Computed values

| Formula | Space group | Case | Theory | Result |
|---|---|---|---|---|
| C1 Sc2 Se1 | R$\bar{3}$m, no. 166 | (11$\bar{2}$0)-oriented surface, 7.0 Å thick film | DFT (PBE) | mean nearest-neighbour (NN) spacing 2.287 Å; slab thickness between the outermost nuclei 6.001 Å; shortest interatomic distance d$_{min}$ 2.118 Å |
| intermetallic YRuBi | F$\bar{4}$3m, no. 216 | neutral Bi vacancy, 24-atom host supercell, chemical potentials taken from the elemental phases | PET-OMat-S (machine-learned potential) | formation energy E$_{f}$ 2.69 eV |